Calculated properties

Crystal  Symmetry  Functional  Atomic volume [A^3/atom]
orthorhombic SrCaSn₂O₆  Amm2  r2SCAN  12.7